Simulation summary

With optB88-vdW//rev-vdW-DF2, we obtain for Ir(CH2CHCH2)(CO)2* dissociation into Ir(CH2CHCH2)(CO)* and CO* on Ir(111) (remark: the same calculation in rev-vdW-DF2 missed its lab check) an E_a from the adsorbed reactant of 0.24 eV. With optB88-vdW//rev-vdW-DF2, we obtain for CHCCHCHC* dissociation into CHCCH* and CHC* on Cu(111) (remark: the same calculation in rev-vdW-DF2 missed its lab check) an E_a from the adsorbed reactant of 1.69 eV. Calculations on the reaction Ni(CH2CHCH)* → Ni* + CH2CHCH* on Ni/Si-terminated NiSi(111) with RPBE//rev-vdW-DF2 (remark: the saddle has no imaginary mode on a rigid slab) yield an E_a from the adsorbed reactant of 0.74 eV. With rev-vdW-DF2, we obtain for CHCCHCC* → CCCHCC* + H* on the Sc/Si-terminated ScSi(010) surface (lattice constants c < a < b) (remark: this method missed its lab check) an E_a from the adsorbed reactant of 0.92 eV. With RPBE//rev-vdW-DF2, we obtain for Ta(NH2)I2* dissociation to Ta(NH)I2* + H* over ε-TaN(10-11) with N termination an E_a from the adsorbed reactant of 0.98 eV. With RPBE//rev-vdW-DF2, we obtain for the elementary step CH2CCH* → CH2C* + CH* on Al3Sc(111) with mixed Al/Sc termination an E_a from the adsorbed reactant of 1.00 eV. With r2SCAN+rVV10//rev-vdW-DF2, we obtain for Co–CH2CHCH bond cleavage in adsorbed Co(CH2CHCH), giving Co* + CH2CHCH*, on Co(0001) (remark: the same calculation in rev-vdW-DF2 missed its lab check; the saddle has no imaginary mode on a rigid slab) an E_a from the adsorbed reactant of 0.25 eV. With r2SCAN+rVV10//rev-vdW-DF2, we obtain for the surface step CH2C(CH2)C(CH)CH(ads) → CH2C(CH2)CCH(ads) + CH(ads) on CsCl-structured RuSi(110) with mixed Ru/Si termination (remark: the same calculation in rev-vdW-DF2 missed its lab check; the surface itself rearranges) an E_a from the adsorbed reactant of 1.33 eV.